Simulation summary

Ba2Pd2TeSe in C2/m by SevenNet-0 (machine-learned potential) -> v<sub>t</sub> (polycrystal) 1.579 km/s, elastic Debye temperature θ<sub>D</sub> 173.1 K